Calculated properties

| formula | space group | theory | theoretical bandgap energy [eV] |
|---|---|---|---|
| scandium oxyfluoride | Pmmn, No. 59 | QSGW | 8.89 |